Calculated properties

Crystal	Space group	Theory	Result
trigonal GeIrNiO6	#163	DFT-r2SCAN	mean spins with what they induce (Ni) 1.87 μB; mean spins with what they induce (Ir) 2.47 μB
orthorhombic CdSeTeZn	#24	GW (G₀W₀@r2SCAN)	calculated least direct gap 1.86 eV; quasiparticle weight at valence top 0.78; quasiparticle weight at conduction bottom 0.80; calculated band gap with spin-orbit coupling 1.65 eV; calculated least direct gap with spin-orbit coupling 1.65 eV
La2MgRh3Si4	P-4m2	DFT-r2SCAN	formation energy -0.89 eV per atom
tetragonal AgSe3Te2	#139	r2SCAN+rVV10	permittivity at 633 nm (ε1) -15; permittivity at 633 nm (ε2) 8.9
monoclinic Ba2Si4Sr3	#14	DFT-r2SCAN	shear modulus 21.8 GPa; Young's modulus 54.0 GPa; Poisson ratio 0.24; density 3.68 g/cm³; hydrostatic bulk modulus 33.8 GPa; universal anisotropy index 0.72
orthorhombic Pt4Y5	#62	DFT-r2SCAN	states at the Fermi level 0.71 per eV per atom
orthorhombic GeHg2O4	#70	DFT-HSE06	calculated least direct gap 2.55 eV; calculated band gap with spin-orbit coupling 2.47 eV; calculated least direct gap with spin-orbit coupling 2.56 eV
tetragonal AsCuMg	#129	DFT-r2SCAN	electron mass (in the ab plane) 0.43 m_e; electron mass (along c) 0.34 m_e